As4CdGa4S (R3m, No. 160) by r2SCAN => volume 23 Å³/atom
Ta-Ir-Cu compound TaIr2Cu (P4/mmm, No. 123) by r2SCAN => energy of formation -0.5 eV/atom
Ta-Pd compound Ta5Pd (Cmmm, No. 65) by HSE03 => density of states within about 0.2 eV of the Fermi level 0.679 states/eV per atom
C5SiTi4W2 (P3m1, No. 156) by PET-OMat-S (machine-learned potential) (remark: without LO-TO splitting) => top optical phonon 709 cm-1
ordered AlP0.25As0.5Sb0.25 (Pmm2, No. 25) by PBEsol => hole mass (harmonic mean over directions) 0.347 m_e, shear modulus (Hill average) 37.77 GPa, Young's modulus (Hill average) 95.97 GPa, Poisson's ratio (Hill average) 0.271, Vickers hardness (empirical estimate) 5.703 GPa
GeO8S2 (C2/m, No. 12) by rVV10 => mean electron mass 0.82 m_e
K4AuCl3 (Pm-3m) by PET-MAD-S 1.6 (machine-learned potential) (remark: without LO-TO splitting) => top optical phonon 140 cm-1
Pt-Cu-Al compound Pt2CuAl4 (P4/mmm, No. 123) by MS2 (remark: doubtful: it includes the strain energy of another functional's geometry) => energy of formation -0.7 eV/atom
Nb-Mo compound Nb4Mo (I4/m, No. 87) by HSEsol => calculated band gap 0.0 eV
Sr2RuAlO6 (Fm-3m), +1% biaxial strain in the (001) plane by MACE-MPA-0 (machine-learned potential) (remark: not the ground state; without LO-TO splitting) => top optical phonon 723 cm-1
ordered In0.25Ga0.75Sb0.25As0.75 (Amm2, No. 38), at p = 1 GPa by M06 => calculated band gap 1.2 eV
AgCu2Al2 (P3m1) by r2SCAN => density of states within about 0.2 eV of the Fermi level 0.234 states/eV per atom
AuCu2S4Si (I-42m, No. 121) by HSE06 => calculated band gap 0.0 eV
As2B3InSb2 (Amm2, No. 38), (001) biaxial strain, ε = -1.5% by r2SCAN+D3(BJ)-ATM => calculated band gap 0.0 eV
molybdenum iridium silicide MoIr2Si2 (P-3m1, No. 164) by HSE06 => energy of formation -0.4 eV/atom
HfSe2Te2W (P-6m2, No. 187) by HSE12s => calculated band gap 0.0 eV
nickel indium phosphide Ni5InP (P4/mmm, No. 123) by HSE12+SOC => density of states within about 0.2 eV of the Fermi level 0.130 states/eV per atom
Nb-Ir compound Nb3Ir5 (Amm2, No. 38) by PBEsol => energy of formation -0.5 eV/atom
Al2As4In5Sb3 (R3m, No. 160) by HISS+SOC (remark: doubtful: the gap is so narrow that the bands may be crossed or inverted) => calculated smallest direct gap 0.086 eV
titanium tantalum oxide Ti3TaO (Pm-3m, No. 221) by PBEsol => energy of formation -1.1 eV/atom
GaAl2N3 (I-4m2), -1.5% uniaxial strain along [001] by r2SCAN => energy relative to the unstrained cell 1.434 meV/atom, uniaxial stress, positive in tension -2.674 GPa
β1-Mg3Nd by PBEsol (remark: without LO-TO splitting) => top optical phonon 227 cm-1
scandium tin telluride Sc2SnTe4 (Cmmm, No. 65) by r2SCAN+SOC => energy of formation -1.0 eV/atom
tungsten germanide WGe (P213, No. 198), under uniaxial strain of -4.5% in the [111] direction by LDA => density of states within about 0.2 eV of the Fermi level 0.620 states/eV per atom
ZrGeSiN4 (Imma) by M05 => calculated smallest direct gap 2.517 eV
Mn-Nb-Al compound MnNbAl (P63/mmc, No. 194) by PBEsol => net moment 0.7 μB/atom
ordered Hg0.6Zn0.4Se (R3m, No. 160) by HISS+SOC => calculated band gap 0.6 eV
nickel copper telluride NiCuTe (F-43m, No. 216), (001) in-plane biaxial strain of -3%, no out-of-plane cell relaxation by HSE06 => density of states within about 0.2 eV of the Fermi level 0.357 states/eV per atom, mean Fermi velocity 8.478 10⁵ m/s, energy relative to the unstrained cell 23.16 meV/atom, mean in-plane stress, positive in tension -8.218 GPa
Ti-Co-Al compound Ti2CoAl8 (P4/mmm, No. 123) by LDA => density of states within about 0.4 eV of the Fermi level 0.462 states/eV per atom
ordered Mg0.5Cd0.5O (Pmmn, No. 59) by r2SCAN => hole mass (harmonic mean over directions) 1.287 m_e
TiMoSi (Fmmm) by HSE06 => density of states within about 0.2 eV of the Fermi level 0.609 states/eV per atom
hafnium cobalt boride HfCo2B2 (I4/mmm, No. 139) by GAM => density of states within about 0.2 eV of the Fermi level 0.531 states/eV per atom